First-principles data

1. bare TaN(100), cubic phase, distorted, reaction Ru(dmbd)(CO)3 → C9H9O3Ru* + H* (by C-H scission, on the surface's metal atoms; Ru(dmbd)(CO)3 = tricarbonyl(2,3-dimethylbutadiene)ruthenium), in-plane cell area 1.54 nm²: RPBE//r2SCAN+rVV10 (remark: not checked against measurements; a structure isn't fully relaxed; its electronic state is in doubt; other bonds change too; the ideal slab's distortion is peculiar to this cell) adsorbed-product state energy with respect to the isolated reactants -0.34 eV
2. pristine W(110), reaction Mo(CO)6 → Mo(CO)5* + CO* at a full inhibitor layer of (dimethylamino)dimethyl(octyl)silane (bound by SiMe2(nOct)(NMe2) → SiC11H26N* + CH3*; 1.3 per nm²), less one molecule per cell,, in-plane cell area 1.48 nm²: optB88-vdW//r2SCAN+rVV10 (remark: not checked against measurements) adsorbed-product state energy with respect to the isolated reactants -4.54 eV
3. pristine Ru(0001), reaction HfCp(NMe2)3 → C11H22HfN3* + H* (by C-H scission; HfCp(NMe2)3 = (cyclopentadienyl)tris(dimethylamido)hafnium) at a full inhibitor layer of benzenethiol (bound by PhSH → C6H5S* + ½ H2; 1.9 per nm²), less one molecule per cell,, in-plane cell area 1.57 nm²: optB88-vdW//r2SCAN+rVV10 (remark: not checked against measurements; the inhibitors move aside, over an unknown barrier) adsorbed-product state energy with respect to the isolated reactants -1.74 eV
4. α-cristobalite SiO2(101) slab terminated by single silanols at a coverage of 4.9 nm⁻², reaction O-H* + RuCp2 → O-Ru(C5H5)* + CpH (RuCp2 = bis(cyclopentadienyl)ruthenium), in-plane cell area 1.63 nm²: HSE06-D3(BJ)//r2SCAN+rVV10 (remark: not checked against measurements) adsorbed-product state energy with respect to the isolated reactants 0.58 eV, net reaction energy with reactants and products at infinite separation 2.22 eV, byproduct desorption energy, E_des 1.64 eV
5. OH-terminated a-MoO3 (4.1 OH/nm²) as a model for molybdenum native oxide, reaction [C5H4N]H* + MoCl5 → [C5H4N]MoCl4* + HCl at a full inhibitor layer of pyridine (bound by pyridine → C5H4N* + H*; 2.0 per nm²), in-plane cell area 1.46 nm²: rev-vdW-DF2//r2SCAN+rVV10 (remark: not checked against measurements; a structure isn't fully relaxed; its electronic state is in doubt; may be too low, as electrons probably enter the slab's coarsely sampled conduction band; one patch of a glass that a learned potential made) adsorbed-product state energy with respect to the isolated reactants -1.23 eV
6. amorphous HfO2 with 6.7 OH per nm², reaction [C7H5O2]* + HfCl4 → Cl* + [C7H5O2]HfCl3* at a full inhibitor layer of benzoic acid (bound by PhCOOH + OH* → C7H5O2* + H2O; 5.0 per nm²), less one molecule per cell,, 1.19 nm² cell: ωB97M-V//r2SCAN+rVV10 (remark: not checked against measurements; in the adsorbed product the ligand only bridges to the surface; one patch of a glass that a learned potential made; other bonds change too) adsorbed-product state energy with respect to the isolated reactants -0.61 eV
7. pristine (100) surface of TiN, reaction WCl5 → WCl4* + Cl* at a full inhibitor layer of bis(dimethylamino)dimethylsilane (bound by SiMe2(NMe2)2 → SiC4H12N* + C2H6N*; 1.1 per nm²), in-plane cell area 1.78 nm²: rev-vdW-DF2//r2SCAN+rVV10 (remark: not checked against measurements; its electronic state is in doubt) adsorbed-product state energy with respect to the isolated reactants -1.78 eV
8. pristine Cu(111), reaction Ru(tmm)(CO)3 → Ru(tmm)(CO)2* + CO* (Ru(tmm)(CO)3 = tricarbonyl(trimethylenemethane)ruthenium) at a full inhibitor layer of isopropanol (bound by iPrOH → C3H7O* + ½ H2; 3.4 per nm²), less one molecule per cell,, in-plane cell area 1.48 nm²: rev-vdW-DF2//r2SCAN+rVV10 (remark: not checked against measurements; the inhibitors move aside, over an unknown barrier) adsorbed-product state energy with respect to the isolated reactants -0.30 eV